Computed values

Calculations on an H atom (neighbours Zn at 1.74 Å (which has 3 O), Zn at 1.81 Å (2 O); nearest O at 2.68 and 2.83 Å) at an O vacancy holding one H (charge -1; as H on metal; the missing O was bonded to 1 Ga and 3 Zn; nearest metals Zn at 1.3 Å, Ga at 1.7 Å, Zn at 2.0 Å, Zn at 2.1 Å and Zn at 3.2 Å) in a-GaZnO (Ga:Zn = 1:2) with LAK on r2SCAN geometries (remark: such values missed their lab check, which had only other elements; a learned potential made the glass; it may ionize in a larger cell; metals trap two of the electrons, and in HSE06 such forms are almost never as stable as charge +1) yield a ²H NMR quadrupolar coupling parameter C_Q of -0.029 MHz and an asymmetry parameter of the nuclear quadrupole interaction of 0.61.
With DFT-r2SCAN, we obtain for an H atom (neighbours Zn at 1.54 Å (which has 3 O), Ga at 1.83 Å (4 O); nearest O at 2.22 and 2.55 Å) at an O vacancy with one H 3.3 Å away (charge -1; as H on metal; the missing O was bonded to 2 Ga and 1 Zn; the metals nearest to the vacant site are Ga at 1.6 Å, In at 2.0 Å, Ga at 2.2 Å, Zn at 3.3 Å and In at 3.7 Å) in non-crystalline In–Ga–Zn oxide with [In]:[Ga]:[Zn] = 10:1:1 (remark: such values missed their lab check, which had only other elements; a learned potential made the glass; it may ionize in a larger cell; metals trap two of the electrons, and in HSE06 such forms are almost never as stable as charge +1; includes a lasting rearrangement of the glass) a ²H NMR quadrupolar coupling parameter C_Q of 0.084 MHz and an asymmetry parameter of the nuclear quadrupole interaction of 0.28.
With HSE06 on r2SCAN geometries, we obtain for an H atom (of a hydroxyl; nearest O at 1.000 and 1.73 Å; its O has Ga at 2.05 Å (which has 5 O), In at 2.20 Å (6 O), In at 2.47 Å (5 O)) at interstitial H (charge +1; as a hydroxyl; nearest metals Ga at 2.4 Å, In at 2.6 Å, In at 2.7 Å, In at 2.9 Å and In at 3.1 Å) in a-InGaO (In:Ga = 3:1) (remark: such values missed their lab check, which had only other elements; a learned potential made the glass) a ²H NMR quadrupolar coupling parameter C_Q of 0.194 MHz and an asymmetry parameter of the nuclear quadrupole interaction of 0.04.
Calculations on an H atom (neighbours Ga at 1.65 Å (which has 3 O), In at 2.03 Å (4 O); nearest O at 2.67 and 2.71 Å) at an O vacancy holding two H (charge 0; as two H on metals; the missing O was bonded to 2 In and 1 Ga; nearest metals Ga at 1.9 Å, In at 2.0 Å, In at 2.1 Å, In at 3.4 Å and In at 3.8 Å) in a-InGaO (In:Ga = 2:1) with DFT-r2SCAN (remark: such values missed their lab check, which had only other elements; a learned potential made the glass; the structure isn't a minimum in HSE06; includes a lasting rearrangement of the glass) yield a ²H NMR quadrupolar coupling parameter C_Q of 0.065 MHz and an asymmetry parameter of the nuclear quadrupole interaction of 0.21.